Computed values

According to r2SCAN+D4+SOC, Ag2BaP2Sr (P-3m1) has a calculated smallest direct gap of 0.739 eV.
At the hybrid DFT (HSE06) level, Sr3CaN2F2 (R-3m) shows a formation energy per atom of -1.91 eV per atom.
According to hybrid DFT (HSE06), AsGa4P2Sb (P3m1) has a calculated VBM–CBM gap of 0.29 eV.
At the rVV10 level, ordered PtSe1.2Te0.8 (P3m1) shows a c33 of 53.12 GPa, a c44 of 28.95 GPa and a Poisson's ratio from the Hill-averaged bulk and shear moduli of 0.274.
At the DFT-PBEsol level, Br4GaHgSnTl (Cm) shows a θ_D from elastic constants of 118.9 K.
According to WC, Ga2MgTe4 (I-4) has a hole effective mass m_h* harmonically averaged over directions of 0.257 m0.
At the PET-MAD-S 1.6 (machine-learned potential) level, CdS4Se2Zn5 (P3m1) shows an average volume per atom of 21.5 A^3/atom.
At the DFT-PBEsol level, ordered Sc0.5In0.5N (C2/m) shows a lowest zone-centre optic mode frequency (negative when imaginary) of 124.1 cm⁻¹, an ε_∞ (isotropic average) of 9.524 and a polarization-averaged long-wavelength refractive index of 3.086.